{"compound": "TiAgScSeS3", "space_group": "C2/m", "method": "HSE", "remark": "doubtful: it includes the strain energy of another functional's geometry", "ScAgTiS4–ScAgTiSe4 mixing energy (Imma endmembers as reference) [meV/atom]": 10.98}